DFT results

Crystal & Symmetry & Case & Method & Remark & Average electron effective mass [m0] \\
\hline
pseudobrookite magnesium dititanate & - & -2% equibiaxial strain in (100) & optB88-vdW & doubtful & 1.76 \\
LuScTa2O8 & P2 & - & r2SCAN meta-GGA & - & 1.79 \\
pyrite-type ruthenium disulfide & Pa$\bar{3}$, #205 & - & rev-vdW-DF2 & - & 0.35 \\
SnSi2O6 & C2/c & - & DFT (PBE) & - & 0.49 \\
ordered W$_{0.25}$Mo$_{0.75}$Se$_2$ & P$\bar{6}$m2, #187 & - & rev-vdW-DF2 & - & 0.56 \\
ordered CsSn$_{0.5}$Ge$_{0.5}$Br$_3$ & P4/m, #83 & - & r2SCAN meta-GGA & - & 0.10 \\
In$_2$Al$_3$BN$_6$ & P3m1, #156 & fixed Ga$_2$Al$_3$BN$_6$ cell & DFT (PBE) & - & 0.31 \\
PbMgSSe & P63mc & - & r2SCAN meta-GGA & - & 0.41 \\
B$_2$NP & Pmm2, #25 & external pressure of 1 GPa & rev-vdW-DF2 & - & 0.80 \\
Ga2Si2O7 & Fd-3m & at 6 GPa & rSCAN & - & 0.32 \\
KScTi$_2$O$_6$ & P4/mmm, #123 & - & DFT (PBE) & doubtful & 0.60 \\
K$_2$LiVS$_4$ & Fddd, #70 & - & PBEsol+U & - & 1.81 \\
Ba$_2$WTeO$_8$ & I$\bar{4}$, #82 & - & DFT (PBE) & - & 0.96 \\
h-boron nitride & P6$_3$/mmc, #194 & - & DFT-LDA & - & 0.50 \\
SnMgO$_2$ & Pm, #6 & external pressure of 16 GPa & PBE+D3(BJ) & - & 0.45 \\
CsInMo$_2$O$_8$ & P$\bar{3}$m1, #164 & - & DFT (PBEsol) & doubtful & 2.96 \\
ordered Zr$_{0.6}$Hf$_{0.4}$O$_2$ & C2/m, #12 & - & DFT (PBEsol) & - & 0.83 \\
ordered Ca$_{0.5}$Sr$_{0.5}$SnO$_3$ & P4/mmm, #123 & - & DFT (PBE) & - & 0.19 \\
Sn$_3$PtS$_7$Se & R3m, #160 & uniaxial ε_[0001] = +1%, ε$_⊥$ = 0 & PW91 & doubtful & 0.53 \\
NaNbO$_2$S & P4/mmm, #123 & - & DFT (PBEsol) & doubtful & 0.24 \\
ordered Hf$_{0.5}$Zr$_{0.5}$GeO$_4$ & I$\bar{4}$, #82 & +0.8% equibiaxial strain in (001) & DFT (PBEsol) & - & 0.77 \\
ZrSSe & - & freestanding sheet, +2% in-plane biaxial strain & DFT (PBE) & - & 0.48 \\
scheelite strontium tungstate & I4$_1$/a, #88 & -4.5% equibiaxial strain in (001) & WC & doubtful & 3.57 \\
tin carbide (SnC) & P6$_3$mc, #186 & +3% equibiaxial strain in (0001) & r2SCAN meta-GGA & - & 0.07 \\